When a Si atom (bonded to 4 O at 1.56 to 1.77 Å; 2.6 Å from the defect's centre; 3.9 Å into the amorphous SiO2 from the interface) at an O vacancy (charge +2; 4.8 Å into the amorphous SiO2 from the interface) in a stack of bilayer of a-Al$_2$O$_3$ on top of a-SiO$_2$ is calculated with PBEsol ΔSCF on HSE06 geometries (remark: atoms' shifts narrowly missed their lab check; one small model of the interface; atoms move off their sites; the frozen core made Si's shifts 12% too large in test molecules), the Si 2p XPS peak shift toward higher binding energy from the average position inside the amorphous SiO$_2$ before the defect is introduced is 1.59 eV, the initial-state contribution to the Si 2p core-level shift relative to the mean line position inside defect-free amorphous SiO$_2$ is 1.75 eV and the final-state term in ΔE$_B$(Si 2p), taking the interior mean of the defect-free amorphous SiO$_2$ as zero is -0.16 eV.
We ran DD-RSH-CAM on molybdenum substituting for aluminum in tetragonal Al1 Ga1 Sb2 (#115) (an ordered alloy) (remark: spin-orbit coupling matters here, and is left out; less sure for a partly filled d or f shell) and found that its (+1/0) CTL above the VBM is 0.46 eV, its (+1/0) CTL below the CBM is 0.71 eV, its (0/-1) CTL above the VBM is 0.89 eV and its (0/-1) CTL below the CBM is 0.27 eV.
We ran RPBE//r2SCAN+rVV10 on the etch step F2(g) → F (on a further Ge) + F (on its neighbour Si and the site's own Ge), with the surface's Si-Ge (the named bond) parted (the first reaction of F2 near the Ge-Si back bond of (*Si)2(*SiF)GeF) on Si0.5Ge0.5(100)-(2×1), with one F on each dimer atom (near the site: one Si atom starts bonded to Si at 2.35, Ge at 2.39, Ge at 2.40, Ge at 2.40 Å, 1.22 nm² cell) (remark: r2SCAN+rVV10 missed its lab check on barriers; another bond may react more easily; one random arrangement of the alloy) and found that its barrier height measured from the adsorbed state is 0.09 eV, its transition-state energy vs. reactants at infinite separation is 0.27 eV, its reverse activation barrier, E$_a$,rev is 4.43 eV and its largest cumulative energy rise between any state and a later one on the reaction pathway is 0.27 eV.
We ran r2SCAN on interstitial O at the coincidence interface of RhAl(110) with O-terminated α-quartz SiO2(0001) (one solute atom per 1.25 nm², matched at 10:6 surface cells, rotated by 0°, SiO2 strained by 0.9% and -1.1%) (remark: this method missed its lab check; an idealized interface, with no sites tried inside the SiO2; the partner has distorted; the conductor would break within itself first; the fracture surfaces are metastable; the bare oxygen-rich face may have a lower form) and found that its Rice-Wang change in cleavage work per impurity atom (negative when embrittling), impurity left on the RhAl side of the cleaved interface is -1.76 eV and its change in ideal work of separation per unit area on solute segregation, solute remaining on the RhAl surface is -0.22 J/m^2.
When layered hexagonal (held flat) Al0.75Sc0.25N with O on 6.25% of the anion sites and compensating vacancies on 2.08% of the cation sites (clamped to the wurtzite phase's (0001) plane at -3% biaxial strain, one quasi-random Al35Sc12N45O3 cell) is calculated with r2SCAN+rVV10 (remark: not checked against measurements), the unit-cell edge length a is 3.125 angstrom and the c is 4.664 angstrom.
We ran PBEsol on B diffusion along the coincidence interface of Ir(111) with Si-terminated 3C-SiC(111) (matched at 4:3 surface cells, rotated by 30°, SiC strained by 1.9% and 1.9%) (remark: the same calculation in r2SCAN missed its lab check; an idealized interface) and found that its energy of substitutional B relative to the lowest-energy B configuration there is 1.42 eV and its interstitial B energy relative to the most stable B site there is 0.00 eV.
We ran LAK on r2SCAN geometries on a Ga atom (bonded to 4 O; 3.57 Å from the defect) at an O vacancy (charge +2; the missing O was bonded to 2 Ga and 1 Zn; nearest metals Ga at 1.9 Å, Ga at 2.2 Å, Zn at 2.5 Å, Ga at 3.4 Å and Ga at 3.5 Å) in gallium zinc oxide (amorphous, 2 Ga per 1 Zn) (remark: such values missed their lab check; a learned potential made the glass; the sign means little, as η is near 1) and found that its C_Q(⁷¹Ga) is -8.2 MHz.
We ran ωB97M-V//ωB97X-D3(BJ) on the gas-phase protolysis Mo(NH2)2Cl3 + NH3 → Mo(NH2)3Cl2 + HCl and found that its Eckart tunnelling correction κ for the highest-energy TS at 100 °C is 1, its Eckart tunnelling correction κ for the highest-energy TS at 200 °C is 1, its Eckart tunnelling correction κ for the highest-energy TS at 300 °C is 1 and its Eckart tunnelling correction κ for the highest-energy TS at 400 °C is 1.